DFT results

Task: estimate the DFT-HSE06 result for trigonal ordered Sn0.125Si0.875 (P3m1) (remark: doubtful).
Answer: theoretical band gap 0.26 eV

Q: What does TM give for trigonal PNSe (P32)?
A: The volume is 18.1 Å³ per atom.

Q: What does MACE-MPA-0 (machine-learned potential) give for Ta2Ni (P4/nmm) (remark: without LO-TO splitting)?
A: The highest zone-center phonon is 171 cm⁻¹.

Task: estimate the DFT-PBEsol result for orthorhombic ordered Cs0.75Rb0.25Br (Cmmm) (uniaxial [001] strain of +1%).
Answer: energy relative to the unstrained cell 0.150 meV/atom and uniaxial stress, positive in tension 0.107 GPa